## Si(100)(2×1) with 0.5 ML OH and 0.5 ML H paired on each dimer, with OH confined to one side of the row, C atom (in a molecule with no bond to the surface; bonded to N and 2 C; C-N 1.36 Å, C-C 1.39 to 1.41 Å) of intact adsorbed benzotriazole, adsorbed at a surface density of 0.85 × 10¹⁴ per cm²
r2SCAN+rVV10 results
remark: the surface is metastable, as it has a lower form
height above the topmost non-hydrogen atom of the adsorbate-free surface: 2.2 Å

## clean AlN(10-10) surface, F atom (in F4Mo; bonded to Mo, and to Al of the surface; F-Mo 2.24 Å, F-surface Al 1.78 Å) of reacted MoF6 (split into F4Mo (on Al and N) and 2 × F (on Al)), adsorbed at a surface density of 1.08 × 10¹⁴ per cm²
r2SCAN+rVV10 results
remark: other products may be lower
height above the topmost non-hydrogen atom of the adsorbate-free surface: 1.6 Å

## clean RuAl(110) surface, Ni atom (bonded to 4 C, and to 2 Al and 2 Ru of the surface) of intact adsorbed NiCp2, adsorbed at a surface density of 1.00 × 10¹⁴ per cm²
r2SCAN+rVV10 results
remark: partly dissociated, with a bond stretched by over 18%
height above the topmost non-hydrogen atom of the adsorbate-free surface: 1.7 Å

## bare Pt(111), O atom (in C5O5W; bonded to C; O-C 1.13 Å) of the adsorbed product of the step W(CO)6 → W(CO)5* + CO*, coverage 0.94 per nm²
r2SCAN+rVV10 results
remark: the program warned about the relaxation's electronic state; the product may have lower forms
height above the topmost non-hydrogen atom of the adsorbate-free surface: 5.2 Å

## amorphous HfO2 surface at a coverage of 6.7 F atoms per nm², Cl atom (bonded to B, and to Hf of the surface; Cl-B 1.97 Å, Cl-surface Hf 2.62 Å) of intact adsorbed BCl3, adsorbed at a surface density of 0.84 × 10¹⁴ per cm²
r2SCAN+rVV10 results
remark: one small patch, and a learned potential made the glass; the surface is metastable, as it has a lower form
height above the topmost non-hydrogen atom of the adsorbate-free surface: -1.0 Å

## clean GaAs(110) surface, F atom (bonded to C; F-C 1.37 Å; one of 4 alike) of intact adsorbed hexafluorobutadiene, adsorbed at a surface density of 0.74 × 10¹⁴ per cm²
r2SCAN+rVV10 results
height above the topmost non-hydrogen atom of the adsorbate-free surface: 1.5 Å

## p(2×2)-O/Ir(111) (0.25 ML, fcc hollow), Cl atom (bonded to W, and to Ir of the surface; Cl-W 2.58 Å, Cl-surface Ir 2.40 Å) of intact adsorbed WOCl4, adsorbed at a surface density of 0.98 × 10¹⁴ per cm²
r2SCAN+rVV10 results
remark: partly dissociated, with a bond stretched by over 18%; at best metastable, as a reacted form is lower; a bond of the surface opens
height above the topmost non-hydrogen atom of the adsorbate-free surface: 1.2 Å